Compound, Space group, Functional, Fermi-level density of states [per eV per atom]
Nb6VW5, Immm, DFT (r2SCAN), 0.69
Cu13Zn3, P-6m2, DFT (r2SCAN), 0.26
BiCrIrO6, P42nm, r2SCAN+U, 0.084
Rh2GeAs, Pmn21, DFT (r2SCAN), 0.16
Mg3In2Sn4, C2/m, DFT (r2SCAN), 0.42
YNi2Ge2, P4/nmm, DFT (r2SCAN), 0.53
Sc6WSb2, P-62m, DFT (r2SCAN), 0.37
Ti10VSb5, I422, DFT (r2SCAN), 0.80
Sc2Mn4Fe3C3, C2/c, DFT (r2SCAN), 0.46
La8Ge5P, I-4, DFT (r2SCAN), 0.78
LaHfFe10, Pmmm, DFT (r2SCAN), 0.65
Gd5Ru19P12, P-62m, DFT (r2SCAN), 0.43
La2MoN3, Immm, DFT (r2SCAN), 0.45
La2Pd4GaSi3, P-4m2, DFT (r2SCAN), 0.55
La8PdPt5, I-4, DFT (r2SCAN), 1.06
Mn22CoC6, Fm-3m, DFT (r2SCAN), 0.52
KCuPaS4, P21/m, DFT (r2SCAN), 0.11
PdV2Te6, C2/m, r2SCAN+rVV10, 0.63
Ca2Pt7GaP3, I-4m2, DFT (r2SCAN), 0.31
Rb5Cd2Tl11, Amm2, DFT (r2SCAN), 0.25
CrMnNi2, I-4m2, DFT (r2SCAN), 1.06
Cr2Pd9Pt, P4/mmm, DFT (r2SCAN), 1.43
La2RhGa12, P4/nbm, DFT (r2SCAN), 0.18
Ba2Mg3In4Al, P-4m2, DFT (r2SCAN), 0.39